At the HISS level, interstitial H atom in the vicinity of the a-Al2O3/a-InGaZnO4 interface (2.2 Å from interface 2 in a-InGaZnO4, bonded to 1 O for q = +1 and to 1 In for q = -1) (remark: one site in one model; shallow levels aren't counted) shows a stable charge state across the a-InGaZnO4 band gap of 1 e.
At the DFT-HSE06 level, (W_Ga + F) near the a-SiO2/a-InGaZnO4 interface (model 2) (6.8 Å into the a-InGaZnO4 from interface 1) (remark: one site in one model; shallow levels aren't counted; includes a wider rearrangement of the stack) shows a stable charge state across the a-InGaZnO4 band gap of 2 e.
According to DFT-r2SCAN, interstitial H atom in the vicinity of the a-HfO2/a-InGaZnO4 interface (1.9 Å from interface 1 in a-InGaZnO4, bonded to 1 O for q = +1 and to 1 O for q = -1) (remark: one site in one model; shallow levels aren't counted; its depth differs with its charge) has a stable charge state across the a-InGaZnO4 band gap of 1 e.